First-principles data

antifluorite Li2S (Fm-3m) was studied in SCAN (remark: doubtful: it includes the strain energy of another functional's geometry), where its formation energy equals -1.54 eV/atom. In the lab, it shows a formation enthalpy of -106.7 kcal/mol (298 K).
Within r2SCAN+D3(BJ), a 2D sheet of monoclinic HfSe$_8$Ti$_2$V (P2/m, #10) (1L) is found to have a formation energy of -1.13 eV/atom.
hexagonal C$_3$STi$_4$ (P6$_3$/mmc, #194) was studied in SevenNet-l3i5 (machine-learned potential), where its formation energy equals -1.11 eV/atom.
orthorhombic Au$_2$Mg$_7$Pt$_2$ (Imm2, #44) was studied in PET-MAD-S 1.6 (machine-learned potential), where its formation energy equals -0.65 eV/atom.
Within optB86b-vdW, orthorhombic GeMn$_2$SiSr (Cmcm, #63) (remark: doubtful: it includes the strain energy of another functional's geometry) is found to have a formation energy of -0.21 eV/atom.
orthorhombic N$_2$Ti$_3$Zr (Amm2, #38) was studied in DFT-r2SCAN, where its formation energy equals -1.41 eV/atom.
tetragonal SbScY (P4/nmm, #129) was studied in DFT-r2SCAN, where its formation energy equals -1.03 eV/atom.
Within rMS-RPBEl, Ti2CoNi3Al10 (Amm2) (remark: doubtful: it includes the strain energy of another functional's geometry) is found to have a formation energy of -0.54 eV/atom.
monoclinic AsGeNSr$_2$ (P2$_1$/m, #11) was studied in mBEEF (remark: doubtful: it includes the strain energy of another functional's geometry), where its formation energy equals -0.84 eV/atom.
rhombohedral Br$_6$Cs$_2$HgSn (R-3, #148) was studied in DFT-r2SCAN, where its formation energy equals -1.38 eV/atom.
Cu2GeSeTe2 (Imm2) was studied in PET-OMat-S (machine-learned potential), where its formation energy equals -0.14 eV/atom.
monoclinic Co$_2$Ni$_5$Pt$_2$ (C2/m, #12) was studied in DFT-HSE06 (remark: doubtful: it relaxed to a cell whose proportions differ from the given one's by over 8%), where its formation energy equals -0.29 eV/atom.